DFT results

crystal	symmetry	case	functional	remark	result
Mo-doped 2H-WS₂ (P63/mmc) with 4.17% of W sites substituted (7.7×10²⁰ cm⁻³)	-	ordered uncharged dopants in a bulk layered crystal, r2SCAN+rVV10-optimized lattice of the undoped material, spin-orbit effects ignored	LAK on r2SCAN+rVV10 geometries	not checked against measurements	computed undoped host band gap 1.193 eV; computed energy gap between the highest occupied and lowest unoccupied bands of the doped cell on the k-point mesh 1.158 eV
reaction Cu(P(CH3)3)(Cp)* → Cu(P(CH3)3)* + (Cp)* on Al-terminated θ-CuAl2(001) precovered with 16.4 H per nm²	-	surface cell area 1.83 nm²	harmonic transition-state theory on rev-vdW-DF2	this method missed its lab check on clean surfaces' barriers; the saddle has no imaginary mode on a rigid slab; the surface itself rearranges; may include a further rebuilding of the surface; any barrier to entering the layer is left out; may be too fast, as any rise to the separated fragments isn't counted	log₁₀ of the reaction probability per gas-surface collision at 300 °C, without blocking by the layer -0.2
Pd₂Si	P-62m	Fe₂P prototype, fully relaxed shear in the (11-20)[0001] slip system	RPBE	-	true shear stress at a shear strain of 15.8% 10.6 GPa; true shear stress at a shear strain of 16.6% 10.8 GPa; true shear stress at a shear strain of 17.1% 10.7 GPa; true shear stress at a shear strain of 17.5% 9.86 GPa; true shear stress at a shear strain of 18.4% 9.05 GPa; true shear stress at a shear strain of 19.2% 8.98 GPa
V2AlC	P63/mmc	O migration by the interstitial mechanism, at the highest saddle for diffusion within the (001) plane, O next to 2 Al and 1 V	DFT-r2SCAN	-	O Bader charge -1.66 e; QTAIM atomic basin volume of O 11.3 Å³